DFT results

Compound  Symmetry  Functional  Result  measured
hexagonal Al4SiC4  -  Boltzmann equation in r2SCAN+rVV10  r2SCAN BTE coherent share of κ_lat at 300 K 1.00 %; ratio of maximum to minimum directional lattice thermal conductivity at 300 K from the Boltzmann transport equation with the r2SCAN functional 1.62; r2SCAN BTE phonon thermal conductivity κ_ph in the direction of poorest heat conduction at 300 K 20.79 W/m·K; mean fractional phonon linewidth at T = 300 K from r²SCAN Boltzmann transport calculations 0.90 %; average lattice thermal conductivity at 300 K (r2SCAN+rVV10) 29.33 W/m·K  -
Mo2RuSe4  P-1  G0W0 with spin-orbit coupling  computed band-gap energy 0.93 eV  Mo2RuSe4 (Chevrel phase, R-3): band gap = 1.3 eV
CrCuSbO6  P4_2nm  r2SCAN+U  ΔH_f -1.48 eV atom⁻¹  -
SnZnMgO4  Imma  Boltzmann equation in r2SCAN  r2SCAN BTE coherent share of κ_lat at 300 K 1.63 %; ratio of maximum to minimum directional lattice thermal conductivity at 300 K from the Boltzmann transport equation with the r2SCAN functional 1.38; r2SCAN BTE phonon thermal conductivity κ_ph in the direction of poorest heat conduction at 300 K 17.37 W/m·K; mean fractional phonon linewidth at T = 300 K from r²SCAN Boltzmann transport calculations 1.18 %; BTE-calculated mean phonon thermal conductivity κ_ph at 300 K using the r²SCAN functional 20.04 W/m·K; direction-averaged κ_L (r2SCAN, 300 K, 20 nm grains) 4.72 W/m·K  -